DFT results

- CsFeO2 (space group Pnma): DFT-PBE calculated E_g (direct) 1.85 eV
- chalcopyrite AgAlTe2: HSEsol calculated E_g (direct) 2.09 eV, calculated band gap with SOC 1.89 eV, crystallographic density D_x 5.43 g/cm^3, formation energy with respect to competing phases -61 meV/atom [observed: band gap 2.27 eV (chalcopyrite, direct), band gap 2.2 eV (chalcopyrite)]
- Cs2F6GaK (space group Fm-3m): DFT-HSE06 calculated E_g (direct) 8.50 eV, crystallographic density D_x 4.36 g/cm^3, formation energy with respect to competing phases -29 meV/atom
- LiOH·H2O (space group C2/m): DFT-HSE06 calculated E_g (direct) 6.79 eV